First-principles data

ZnTa2O6 [P-3] was studied in r2SCAN, where its net magnetic moment equals 0.00 μB per atom.
Within r2SCAN, Si3P4 [I-42m] is found to have a net magnetic moment of 0.00 μB per atom.
KCaReO5 [Cmcm] was studied in r2SCAN, where its net magnetic moment equals 0.00 μB per atom.
Na2B4N5H [Pnma] was studied in PBEsol, where its net magnetic moment equals 0.00 μB per atom.
Within r2SCAN, K2TiO2(O2) [C2/c] is found to have a net magnetic moment of 0.00 μB per atom.
Mg8Ga11Sn8As27 [I-4m2] was studied in r2SCAN+rVV10, where its net magnetic moment equals 0.00 μB per atom.
Within r2SCAN, Ir2Cd3 [P4132] is found to have a net magnetic moment of 0.00 μB per atom.
MgB [P63/mmc] was studied in r2SCAN, where its net magnetic moment equals 0.00 μB per atom.